First-principles data

## SnSi5 in P-6m2, at the lattice parameters of GeSi5
DFT (PBEsol) results
density of states within about 0.4 eV of the Fermi level: 0.127 states/eV per atom

## ordered PtGe0.5Si0.5 in Cm
DFT (PBEsol) results
density of states within about 0.4 eV of the Fermi level: 0.246 states/eV per atom

## TiSnSe4 in Imma, -2.25% biaxial strain in the (001) plane, other dimensions held
DFT (PBE) results
density of states within about 0.4 eV of the Fermi level: 0.333 states/eV per atom

## MgCo2 in P63/mmc, spin-polarized, FM
rSCAN results
density of states within about 0.4 eV of the Fermi level: 0.748 states/eV per atom
spin polarisation near the Fermi level: -61.98 %
largest spin moment on one atom: 1.817 μB

## CdCo3O4 in Cm
DFT (PBEsol) results
remark: not the ground state
density of states within about 0.4 eV of the Fermi level: 0.695 states/eV per atom
spin polarisation near the Fermi level: -73.27 %
largest spin moment on one atom: 2.535 μB

## HfVSSe3 in P3m1, +0.5% [1-100] uniaxial strain
PBE+D3(BJ) results
density of states within about 0.4 eV of the Fermi level: 0.437 states/eV per atom
spin polarisation near the Fermi level: 58.24 %
largest spin moment on one atom: 1.159 μB
energy relative to the unstrained cell: 0.123 meV/atom
uniaxial stress, positive in tension: 0.507 GPa

## LiAg3Ir2O6 in C2/m
DFT (PBE) results
density of states within about 0.4 eV of the Fermi level: 0.482 states/eV per atom
spin polarisation near the Fermi level: -40.86 %
largest spin moment on one atom: 0.616 μB

## IrAgCuAl9 in P4mm
DFT (PBE) results
density of states within about 0.4 eV of the Fermi level: 0.344 states/eV per atom

## PdCu7In4 in P-3m1, -0.5% uniaxial strain along [11-20]
DFT (r2SCAN) results
density of states within about 0.4 eV of the Fermi level: 0.218 states/eV per atom

## Ti3Ta2NbC6 in P3m1, biaxial ε∥ = +0.8%, (0001) plane
DFT (PBE) results
density of states within about 0.4 eV of the Fermi level: 0.289 states/eV per atom

## NbZr3O8 in P-4m2
DFT (PBE) results
remark: doubtful
density of states within about 0.4 eV of the Fermi level: 0.255 states/eV per atom

## 4H(b)-tantalum diselenide, under biaxial strain of -3.6% in the (0001) plane, other dimensions fixed
DFT (PBE) results
density of states within about 0.4 eV of the Fermi level: 0.486 states/eV per atom